DFT results

With RPBE on rescaled r2SCAN geometries, we obtain for a freestanding 0.8-nm-thick (100)-oriented thin film of Al₂Cu (I4/mcm) (atomic layers: 8, termination: Al on both faces, as-cut spacing to next Al layer: 1.09 Å) a density of states at the Fermi level of 0.238 states/(eV atom). With r2SCAN, we obtain for a free-standing wire, 0.55 nm across and running along [100], of Si₂Ti (Cmcm) (6-atom Ti₂Si₄ repeat unit) (remark: magnetic here, unlike the bulk, perhaps spuriously) a density of states at the Fermi level of 0.268 states/(eV atom). With r2SCAN, we obtain for a free-standing 0.55 nm diameter [100] nanowire of Mo3Si (Pm-3n) (8 atoms per repeat, as Mo6Si2) (remark: magnetic here, unlike the bulk, perhaps spuriously) a density of states at the Fermi level of 0.458 states/(eV atom). Calculations on a free-standing 1.19 nm thick (001) film of PtSi (Pnma) (16 atomic layers, both faces Si-terminated and cut 0.66 Å above the next Pt layer) with PBEsol on rescaled r2SCAN geometries yield a density of states at the Fermi level of 0.230 states/(eV atom). With r2SCAN on rescaled PBEsol geometries, we obtain for a freestanding 0.4-nm-thick (0001)-oriented thin film of Co (P6₃/mmc) (2 ML thick) a density of states at the Fermi level of 0.688 states/(eV atom). With RPBE on rescaled r2SCAN geometries, we obtain for a free-standing 0.75 nm thick (110) film of CoSi2 (Fm-3m) (4 atomic layers, with 5 F atoms/nm² adsorbed in an ordered layer on the top face) a density of states at the Fermi energy per conductor atom of 0.502 states/(eV atom). Calculations on antisite disorder in RuAl (Pm-3m) (long-range order parameter 0.00, where 1 is ordered and 0 random) with LDA on PBEsol geometries (remark: run without spin, though such a defect may be magnetic; a cell changed shape, which a film might not allow) yield a density of states at the Fermi level of 0.67 states/(eV atom) and an E − E_perfect per atom of 0.333 eV atom⁻¹. With PBEsol, we obtain for randomly placed Ti vacancies in TiAl (P4/mmm) (2.9 per 100 lattice sites, or 6% of the Ti sites) a density of states at the Fermi level of 0.92 states/(eV atom). Calculations on the amorphous phase of FeSi₂ (melt-quenched, begun with parallel moments) with LDA on PBEsol geometries (remark: a learned potential made the glass) yield a N(EF) of 0.33 states/(eV atom) and an energy above the P4/mmm crystal of 0.212 eV/atom. With RPBE on rescaled r2SCAN geometries, we obtain for a freestanding 1.1-nm-thick (100)-oriented thin film of CoSi (P2₁3) (20 atomic planes, top and bottom both Co/Si-terminated, each 0.87 Å from the next Co/Si layer inward as cut, ordered overlayer of 5.2 O adatoms per nm² on the upper surface) (remark: another spin state competes) a density of states at the Fermi energy per conductor atom of 0.525 states/(eV atom). With RPBE on rescaled r2SCAN geometries, we obtain for a free-standing wire, 0.95 nm across and running along [110], of Si₂W (I4/mmm) (24-atom W₈Si₁₆ repeat unit) (remark: partly reconstructed from the ideal cut) a density of states at the Fermi level of 0.331 states/(eV atom). With r2SCAN, we obtain for a freestanding 0.64-nm-thick (110)-oriented thin film of AlIr (Pm3̄m) (3 atomic layers thick, top surface covered by an ordered hydrogen overlayer at 7.9 atoms nm⁻²) a density of states at the Fermi energy per conductor atom of 0.522 states/(eV atom). With PBEsol on rescaled r2SCAN geometries, we obtain for a free-standing wire, 0.47 nm across and running along [100], of Au (Fm3̄m) (4 atoms per unit cell) a density of states at the Fermi level of 0.657 states/(eV atom). Calculations on the amorphous phase of PdSi (rapidly cooled from the liquid state) with r2SCAN on PBEsol geometries (remark: a learned potential made the glass) yield a N(EF) of 0.31 states/(eV atom) and an energy above the Pnma crystal of 0.186 eV/atom. With PBEsol on rescaled r2SCAN geometries, we obtain for a freestanding 0.69-nm-thick (100)-oriented thin film of AsNb (I4₁md) (4 ML thick) (remark: a slightly lower magnetic state may exist) a density of states at the Fermi level of 0.903 states/(eV atom). Calculations on a freestanding 0.64-nm-thick (100)-oriented thin film of NTi (Fm3̄m) (3 atomic layers thick, top surface covered by an ordered hydrogen overlayer at 5.6 atoms nm⁻²) with PBEsol on rescaled r2SCAN geometries yield a density of states at the Fermi energy per conductor atom of 0.328 states/(eV atom).